First-principles data

Task: estimate the PET-OMat-S (machine-learned potential) result for Al4NiCo3 (R3).
Answer: formation energy -0.5 eV/atom

Task: estimate the LDA result for 3R-WS2 (R3m).
Answer: lowest optical phonon at the zone centre (negative if imaginary) 300.3 cm⁻¹

Task: estimate the PBE result for Ga4PAsSb2 (Cm) (-3% biaxial strain in the (001) plane).
Answer: energy relative to the unstrained cell 16.95 meV/atom and mean in-plane stress, positive in tension -3.525 GPa

Q: What does PBE give for AlGaIn2O6 (Cm) (+1% biaxial strain in the (001) plane) (remark: doubtful)?
A: The hole mass (harmonic mean over directions) is 5.234 m_e.

Q: What does PBEsol give for SnHfCd4O8 (P2/m) (at 7.5 GPa)?
A: The calculated smallest direct gap is 0.994 eV.

Q: What does PBEsol give for ordered GeTe0.25Se0.75 (R3m) (+1.2% uniaxial strain along [0001])?
A: The volume is 23 Å³/atom.

Q: What does r²SCAN give for Al2NP (R3m)?
A: The volume is 15 Å³/atom.

Task: estimate the PBE result for CoPt3Ni2Cu6 (Pmm2).
Answer: calculated band gap 0.0 eV